Compound & Case & Method & Minimum N(molecule)–Cu(surface) distance [angstrom] & Maximum relative elongation of the molecule's Si–N bonds on adsorption [%] & Total Bader charge of the adsorbed molecule [e] \\
\hline
bare Cu(111) slab & (dimethylamino)trimethylsilane adsorbed, A = 0.88 nm² per cell & r2SCAN+rVV10 & 2.36 & 4 & 0.00 \\